Simulation summary

Calculations on Ba₄Si₃Zn (space group Amm2) with DFT (r2SCAN) yield a density of 4.42 g/cm³, an energy above competing phases of 42 meV/atom, a cohesive energy of 3.39 eV/atom and a states at Fermi level of 0.42 per eV per atom. With r²SCAN+rVV10, we obtain for anhydrite (CaSO4) (space group Cmcm) a shear modulus of 34 GPa and a Young's modulus of 89 GPa. Measurements on it find a shear modulus of 29.3 GPa (anhydrite, 298 K, Voigt-Reuss-Hill average) and a Young's modulus of 87 GPa (anhydrite). Calculations on the point defect Hᵢ in N₈Sc₅Zr₃ (space group R3̄m) with DFT (r2SCAN) yield a binding energy of one added H atom of -1.54 eV, a volume that one added H atom takes up of 2.9 Å³ and a change of the cell's net moment with one H atom added of 0.00 μB. Calculations on FeLaRhSi₂ (space group P4/nmm) with DFT (r2SCAN) yield a formation energy of -0.8 eV/atom. With DFT (r2SCAN), we obtain for MoScSi (space group P6̄2m) a density of 5.56 g/cm³, an energy above competing phases of 148 meV/atom, a cohesive energy of 5.28 eV/atom and a states at Fermi level of 0.56 per eV per atom. Calculations on the (100) surface of BaSrBiInO6 (space group F-43m) with DFT (r2SCAN) (remark: perhaps lowered by a distortion) yield a surface energy of 1.0 J/m2. With DFT (r2SCAN), we obtain for NZr₆ (space group P3̄1m) a net magnetic moment of 0.0 μB/atom. Calculations on scheelite lutetium lithium fluoride with hybrid DFT (HSE06) yield a computed band gap of 10.0 eV. As measured, it has a band gap of 10.4 eV (scheelite, single crystal). With DFT (PBEsol), we obtain for Ta44MnB90 (space group C2/m) a formation energy of -0.7 eV/atom. With DFT (r2SCAN), we obtain for As₄BeCdGe₂ (space group I4̄) a computed band gap of 0.6 eV. Calculations on CdO₄₀Si₈Zn₁₅(201̄) (space group P1) with DFT (r2SCAN) yield a surface energy of 0.7 J/m2. With hybrid DFT (HSE06), we obtain for Hg₂Nb₂O₇ (space group Fd3̄m) a computed least direct gap of 2.69 eV and a computed band gap with spin-orbit coupling of 1.99 eV. As measured, it has a band gap of 1.8 eV (n-type electrode).